Formula, Space group, System, Theory, Remark, Substitution energy [eV]
tetragonal perovskite SrHfO₃, -, "rhodium-for-strontium substitution, 1 in 6", MACE-MPA-0 (machine-learned potential), -, 7.98
Ti₃ZnC₂ MAX phase, -, "hafnium-for-titanium substitution (3-fold site), 1 in 24", DFT-PBEsol, -, 0.16
Sr₂Pt₄Zn₃In, P4̄m2, "tin-for-indium substitution, 1 in 4", rMS-RPBEl, doubtful: it includes the strain energy of another functional's geometry, -0.29
PtS, P42/m, "Ta substituting for Pt (site 1 of 3), 1 in 16", DFT (LDA), doubtful: it includes the strain energy of another functional's geometry, 0.51
La₂Rh₃Ge, R3̄m, "arsenic-for-germanium substitution, 1 in 4", DFT-PBEsol, -, -0.11
CsCl₂, I4/mmm, "barium-for-cesium substitution, 1 in 10", DFT-HSE06, doubtful: the cell's symmetry or starting geometry may have kept it from a lower structure, -2.70
CaSc₂Pt₃, P4/mmm, "strontium-for-calcium substitution, 1 in 4", DFT-HSE06, -, 0.48
Mg₂TiRh₄In, P4/mmm, "tin-for-indium substitution, 1 in 4", DFT-PBEsol, -, -0.57
Cd₂STe, P3m1, "nitrogen-for-sulfur substitution (site 2 of 3), 1 in 9", r2SCAN+D4, doubtful: it includes the strain energy of another functional's geometry, 3.73
layered perovskite Sr₂RuO₄, I4/mmm, "chlorine-for-oxygen substitution (next to 1 Ru), 1 in 20", DFT-PBEsol, -, 1.47
α-Ti₃AlC₂, -, "iron-for-aluminum substitution, 1 in 8", r2SCAN+rVV10, -, 1.94
chalcopyrite ZnSnP2, I-42d, "Ta substituting for Zn, 1 in 8", PET-OMat-S (machine-learned potential), -, 1.77
Cd4AsSe2I, I-42m, "Te substituting for Se, 1 in 8", PBEsol+D3(BJ), doubtful: it includes the strain energy of another functional's geometry, 0.41
Mg₂SiO₄, Cmc2₁, "ruthenium-for-silicon substitution, 1 in 6", BLYP, doubtful: it includes the strain energy of another functional's geometry, 4.67
Ti₃Pt, Pm3̄n, "tantalum-for-titanium substitution, 1 in 24", optPBE-vdW, doubtful: it includes the strain energy of another functional's geometry, 0.20
ScIn₂S₄, Imma, "tin-for-indium substitution (4-fold site), 1 in 8", rev-vdW-DF2, doubtful: it includes the strain energy of another functional's geometry, 0.22
Rb₂ThPbS₄, P2/m, "tin-for-lead substitution, 1 in 4", PET-MAD-S 1.6 (machine-learned potential), -, 0.67
A15 Mo3Al, Pm-3n, "Pb substituting for Al, 1 in 8", DFT-PBEsol, -, 2.60
ScAlN2, R3m, "C substituting for N (next to 4 Sc), 1 in 16", DFT-PBEsol, -, 4.90
CdHg₆SeTe₆, Imm2, "indium-for-mercury substitution (site 1 of 3), 1 in 12", DFT-PBEsol, -, 0.07
Ba2CaS3, P-3m1, "Cs substituting for Ba, 1 in 8", DFT-HSE06, doubtful: it includes the strain energy of another functional's geometry, 4.69
Pt₂Ni₁₂Ge₇, P6̄, "gallium-for-germanium substitution (site 1 of 3), 1 in 14", DFT-r2SCAN, -, 0.03
SrAu₁₀Al₂, P1̄, "palladium-for-gold substitution (next to 2 Al, 7 Au and 1 Sr), 1 in 20", DFT-r2SCAN, -, -0.44
In₂GaP₃, P2₁, "cadmium-for-indium substitution (site 2 of 2), 1 in 8", DFT-HSE06, doubtful: it includes the strain energy of another functional's geometry, 1.42
rutile PbO₂, -, "scandium-for-lead substitution, 1 in 8", GAM, doubtful, -4.38
FeCo2Ga, Fm-3m, "Zn substituting for Fe, 1 in 8", DFT-PBEsol, -, 0.29
wolframite-type InVO₄, P2/c, "phosphorus-for-indium substitution, 1 in 4", TPSS, doubtful: it includes the strain energy of another functional's geometry, -0.45
Ga₂TeSe, P6₃mc, "bismuth-for-tellurium substitution, under +0.8% of biaxial strain in the (0001) plane, 1 in 8", rev-vdW-DF2, -, 1.30
Ca₄LaB₃O₁₀, Cm, "chlorine-for-oxygen substitution (site 2 of 6), 1 in 20", DFT-HSE06, -, 5.15
CsCeCuS₃, Cmcm, "praseodymium-for-cerium substitution, 1 in 6", DFT-PBEsol, -, 0.20
Mo₂C, P3̄1m, "gold-for-molybdenum substitution, 1 in 18", r2SCAN-L, doubtful: it includes the strain energy of another functional's geometry, 2.50
orthorhombic Cu₂GeSe₃, Imm2, "lithium-for-germanium substitution, 1 in 5", DFT-r2SCAN, -, -1.22